Within r²SCAN+rVV10, the 193Ir Mössbauer spectrum of KTl2IrBr8 (P2/m) is found to have an iridium isomer shift referenced to metallic iridium of -1.51 mm/s.
The 193Ir Mössbauer spectrum of Ca2FeIr2 intermetallic (Immm, no. 71) was studied in r²SCAN, where its iridium isomer shift referenced to metallic iridium equals 2.09 mm/s.
The 193Ir Mössbauer spectrum of lanthanum ruthenium iridium bromide La6RuIr2Br3 (C2/m, no. 12) was studied in r²SCAN+rVV10, where its iridium isomer shift referenced to metallic iridium equals 3.77 mm/s.
The 193Ir Mössbauer spectrum of Zr6Rh5Ir (Immm) was studied in r²SCAN, where its iridium isomer shift referenced to metallic iridium equals 2.49 mm/s.
Within r²SCAN, the 193Ir Mössbauer spectrum of IrCu3 (P4/nmm) is found to have an iridium isomer shift referenced to metallic iridium of 0.19 mm/s.
The 193Ir Mössbauer spectrum of IrO3 (iridium trioxide) (P6322, no. 182) was studied in r²SCAN, where its iridium isomer shift referenced to metallic iridium equals 0.59 mm/s.
Within r²SCAN, the 193Ir Mössbauer spectrum of scandium iridium germanide ScIr3Ge7 (R-3c, no. 167) is found to have an iridium isomer shift referenced to metallic iridium of -0.22 mm/s.
The 193Ir Mössbauer spectrum of calcium nickel iridium silicide Ca2Ni3IrSi4 (P-4m2, no. 115) was studied in r²SCAN, where its iridium isomer shift referenced to metallic iridium equals 0.58 mm/s.
Within r²SCAN, the 193Ir Mössbauer spectrum of Mg8Ir2Ga (C2/m) is found to have an iridium isomer shift referenced to metallic iridium of 0.52 mm/s.
Within r²SCAN, the 193Ir Mössbauer spectrum of YScNiIr intermetallic (F-43m, no. 216) is found to have an iridium isomer shift referenced to metallic iridium of 2.20 mm/s and a ΔEQ(Ir) of 0.00 mm/s.
The 193Ir Mössbauer spectrum of Mg8IrCu2 intermetallic (C2/m, no. 12) was studied in r²SCAN, where its iridium isomer shift referenced to metallic iridium equals 0.64 mm/s.
The 193Ir Mössbauer spectrum of FeNi4Ir2 (C2/m) was studied in r²SCAN, where its iridium isomer shift referenced to metallic iridium equals 0.65 mm/s.
Within r²SCAN, the 193Ir Mössbauer spectrum of NiIr (C2/m) is found to have an iridium isomer shift referenced to metallic iridium of 0.65 mm/s.
The 193Ir Mössbauer spectrum of Hf2TaIr intermetallic (P4/mmm, no. 123) was studied in r²SCAN, where its iridium isomer shift referenced to metallic iridium equals 1.29 mm/s.
Within r²SCAN, the 193Ir Mössbauer spectrum of BaTiIrO6 (P312) is found to have an iridium isomer shift referenced to metallic iridium of 0.84 mm/s.
The 193Ir Mössbauer spectrum of Co2RhIr3 (R-3m) was studied in r²SCAN, where its iridium isomer shift referenced to metallic iridium equals 0.49 mm/s.